Within TPSS, monoclinic PtSBr2 [P2_1/m] is found to have a theoretical band gap of 1.4 eV. cubic Au3TaTe4 [P-43m] was studied in DFT-LDA, where its theoretical smallest direct gap equals 1.219 eV. Within DFT (PBEsol), tetragonal CaZnMo2O8 [I-4] (remark: doubtful: the cell and its end members may not have kept one structure) is found to have an energy of mixing from CaMoO4 and ZnMoO4 in the I41/a structure of 29.42 meV/atom. TaAl [Cmcm] was studied in r2SCAN meta-GGA (remark: doubtful), where its mean Fermi velocity equals 5.184 10⁵ m/s.